First-principles data

Mg₄Sn₃ [Immm] by r2SCAN+SOC -> calculated Eg 0.00 eV
Ru₂Co₅, (0001)-oriented film, ~14 Å thick ({111} of the parent cubic lattice) by LDA -> calculated Eg 0.00 eV
ordered In₁.₅Al₀.₅O₃ (112̄0) surface [P6̄m2], d_slab = 3.4 Å by r²SCAN -> calculated Eg 2.14 eV
Sr₆RhGa₂ (101̄0) surface [P6̄2m], d_slab = 22.9 Å by HSE -> calculated Eg 0.00 eV
Mg3S2Se [Immm], (100) surface, 9.3 Å film by HSE12s -> calculated Eg 2.13 eV
Hf₇ZrSi₂C₄ [Cm] by HSE -> calculated Eg 0.00 eV
Ti₄InSnC₂ (112̄0) surface [P6̄m2], d_slab = 6.2 Å by HSE -> calculated Eg 0.00 eV
La₃IrPt₂ (100) surface [C2/m], d_slab = 13.7 Å by HSE -> calculated Eg 0.00 eV
Ca₂YAu₂AgIn₃ [Amm2] by HSE -> calculated Eg 0.00 eV
GeSi2 [Pmna] by HSE -> calculated Eg 0.97 eV
Y₂NiZnO₆ (112̄0) surface [R3̄], d_slab = 10.9 Å by HISS -> calculated Eg 2.63 eV
Rb4SSe [P4/mmm] by MS0 -> calculated Eg 2.46 eV